Simulation summary

When antipolar orthorhombic (Pbca) ZrO2 with N on 1.56% of the anion sites and F on 1.56% of the anion sites (Zr32O62NF periodic cell, no epitaxial constraint, relaxed lattice) is calculated with r²SCAN+rVV10, the effective coordination number around F is 3.0 and the average first-shell bond length of F is 2.259 angstrom.